DFT results

According to AM05, Ba2BrIO in C2/m, no. 12 has a hole effective mass mh* harmonically averaged over directions of 6.411 mₑ.
At the r2SCAN meta-GGA level, LiLuS2 (lithium lutetium sulfide) in R-3m, no. 166 shows a hole effective mass mh* harmonically averaged over directions of 0.892 mₑ.
According to MS1, BGa4P5 in R3m, no. 160 has a hole effective mass mh* harmonically averaged over directions of 0.252 mₑ.
At the r2SCAN meta-GGA level, Cs2LaAgBr6 (cesium lanthanum silver bromide) in Fm-3m, no. 225 shows a hole effective mass mh* harmonically averaged over directions of 0.724 mₑ.
According to DFT (PBEsol), Cs3Li3Sb2 (cesium lithium antimonide) in R-3m, no. 166 (remark: doubtful) has a hole effective mass mh* harmonically averaged over directions of 1.307 mₑ.
According to r2SCAN meta-GGA, Zr4Fe2Pd2Bi3Sb in C2 has a hole effective mass mh* harmonically averaged over directions of 1.255 mₑ.
According to r2SCAN meta-GGA, BiBr2I4Li2Tl in P1, no. 1 has a hole effective mass mh* harmonically averaged over directions of 0.725 mₑ.
At the M11-L level, AuCoS2 (gold cobalt sulfide) in P6_3/mmc, no. 194 shows a hole effective mass mh* harmonically averaged over directions of 0.590 mₑ.
According to DFT (PBEsol), In2GaAl2As5 (indium gallium aluminum arsenide) in Imm2, no. 44 has a hole effective mass mh* harmonically averaged over directions of 0.102 mₑ, an arithmetic mean of the Voigt and Reuss shear moduli of 33.89 GPa, a Young's modulus (Voigt–Reuss–Hill average) of 86.52 GPa, a Poisson's ratio (Hill) of 0.276 and an empirical-model Hv of 5.118 GPa.
According to DFT (PBEsol), AsBa3Br2SbSr in Pm, no. 6 (remark: doubtful) has a hole effective mass mh* harmonically averaged over directions of 0.563 mₑ.
According to DFT (PBEsol), Al3As2P in I-4m2, no. 119 has a hole effective mass mh* harmonically averaged over directions of 0.268 mₑ, an arithmetic mean of the Voigt and Reuss shear moduli of 41.45 GPa, a Young's modulus (Voigt–Reuss–Hill average) of 105.4 GPa, an elastic modulus C11 of 141.0 GPa and an elastic modulus C12 of 32.36 GPa.
According to DFT (PBEsol), Au2SSe3SiSr in P1, no. 1 has a hole effective mass mh* harmonically averaged over directions of 0.427 mₑ.
At the DFT (PBEsol) level, SrAl2Se4 in P4/nbm shows a hole effective mass mh* harmonically averaged over directions of 0.712 mₑ, an arithmetic mean of the Voigt and Reuss shear moduli of 21.02 GPa, a Young's modulus (Voigt–Reuss–Hill average) of 52.36 GPa, an elastic modulus C11 of 52.67 GPa, an elastic modulus C12 of 20.64 GPa and an elastic modulus C13 of 18.14 GPa.
According to r2SCAN+D3(BJ)-ATM, CuFr5O2Se in P4/mmm, no. 123 (remark: doubtful) has a hole effective mass mh* harmonically averaged over directions of 2.192 mₑ.
At the r2SCAN meta-GGA level, Ga4As2PSb in I-4 shows a hole effective mass mh* harmonically averaged over directions of 0.134 mₑ and a mixing energy relative to Ga4P3Sb and Ga4As3Sb in the I-42m structure of 4.457 meV atom⁻¹.
At the r2SCAN meta-GGA level, CsBiS2 (cesium bismuth sulfide) in R-3m, no. 166 shows a hole effective mass mh* harmonically averaged over directions of 0.849 mₑ.
According to TASK, NaAgS (sodium silver sulfide) in P4/nmm, no. 129 has a hole effective mass mh* harmonically averaged over directions of 0.725 mₑ.
According to TASK, Hg2S5SeZn4 in R3m, no. 160 has a hole effective mass mh* harmonically averaged over directions of 0.501 mₑ.
According to r2SCAN-L, NaRhSe2 (sodium rhodium selenide) in R-3m, no. 166 has a hole effective mass mh* harmonically averaged over directions of 1.685 mₑ.
According to TASK, Mg6SiO8 in Fm-3m has a hole effective mass mh* harmonically averaged over directions of 2.546 mₑ.
At the r2SCAN+rVV10 level, Mg2STe4Zn3 in R3m, no. 160 shows a hole effective mass mh* harmonically averaged over directions of 0.344 mₑ.
According to r2SCAN meta-GGA, Al2B2GaP5 in R3m, no. 160 has a hole effective mass mh* harmonically averaged over directions of 0.354 mₑ.
According to DFT (PBEsol), IrSbTe in Pca2_1, no. 29 (remark: doubtful) has a hole effective mass mh* harmonically averaged over directions of 0.281 mₑ.
At the r2SCAN+D3(BJ) level, La4O2S3Te in Cm, no. 8 shows a hole effective mass mh* harmonically averaged over directions of 0.592 mₑ.